Calculated properties

At the optB88-vdW//r2SCAN+rVV10 level, the reaction O-H* + RuO4 → O-RuO3(OH)* at a full inhibitor layer of CF3COOH (bound by CF3COOH + OH* → C2O2F3* + H2O; 3.4 per nm²), less one molecule per cell, on amorphous SiO2 with 4.1×10¹⁴ OH/cm² (1.45 nm² surface unit cell) (remark: not checked against measurements; one patch of a glass that a learned potential made; the slab has a lower form) shows an ETS relative to the separated reactants of 0.72 eV, an activation energy from the adsorbed state of 1.24 eV, a change in transition-state energy on inhibition, inhibited minus uninhibited, most favourable site on each surface of 0.18 eV and a ΔE, separated reactants → adsorbed products of 0.57 eV.